First-principles data

r2SCAN predicts that SnNb6Te (space group #200) has an electrons per atom (filled shells, Te 5s) of 1.5, a band centre from the Fermi level (filled shells, Te 5s) of -13.31 eV, an electrons per atom (filled shells, Te 5p) of 3.9 and a band centre from the Fermi level (filled shells, Te 5p) of -5.50 eV.

r2SCAN predicts that Ga3VZr4 (space group #140) has an electrons per atom (filled shells, Zr 4d) of 3.0, a band centre from the Fermi level (filled shells, Zr 4d) of -1.58 eV, an electrons per atom (filled shells, V 3d) of 3.8, a band centre from the Fermi level (filled shells, V 3d) of -1.18 eV, an electrons per atom (filled shells, Ga 4s) of 1.1 and a band centre from the Fermi level (filled shells, Ga 4s) of -6.55 eV.

r²SCAN+U predicts that Ti3Co3Te2O16 (space group #8) has an electrons per atom (filled shells, Te 5p) of 1.2, a band centre from the valence band top (filled shells, Te 5p) of -6.34 eV, an electrons per atom (filled shells, O 2p) of 4.9 and a band centre from the valence band top (filled shells, O 2p) of -3.35 eV.

r2SCAN gives GaCo2La6 (space group #71) an electrons per atom (filled shells, La 5d) of 2.3, a band centre from the Fermi level (filled shells, La 5d) of -1.40 eV, an electrons per atom (filled shells, La 4f) of 0.2, a band centre from the Fermi level (filled shells, La 4f) of -1.15 eV, an electrons per atom (filled shells, Co 3d) of 7.9 and a band centre from the Fermi level (filled shells, Co 3d) of -1.55 eV.